an SnS-type monolayer of SnSiSe2 (Si and Se above, Sn and Se below), uniform polarization reversal at fixed lattice, at the transition state by r2SCAN+rVV10 (remark: not checked against measurements) -> minimum Sn–Se distance for 5-fold coordinated Sn 2.64 Å, max. Sn-Se distance (Sn CN = 5) 3.36 Å, minimum Si–Se distance for 5-fold coordinated Si 2.38 Å, max. Si-Se distance (Si CN = 5) 3.49 Å